Simulation summary

When solid Ti(C8H11)2Cl2 (C8H11 has SMILES Cc1c[c-](C)cc1C) (crystal of discrete molecules packed in C2/c, 2 f.u. in the primitive cell) is calculated with r2SCAN-D4//rev-vdW-DF2 (remark: the same calculation in rev-vdW-DF2 missed its lab check on differences between like compounds), the electronic sublimation energy (no vibrational corrections) is 121.8 kJ/mol, the ΔH_subl at 298 K (est., static energy less 2RT) is 116.8 kJ/mol and the D4 contribution to ΔE_sub (static) is 72.4 kJ/mol.

We ran scalar-relativistic MP2 on an isolated neutral N–Rb atom pair (ΔE = E_pair − ΣE_atom, lowest electronic state identified) (remark: not checked against measurements) and found that its V(r = 1.6 Å) is 2.858 eV, its V(r = 1.8 Å) is 1.613 eV, its V(r = 2 Å) is 0.206 eV and its V(r = 2.2 Å) is -0.486 eV.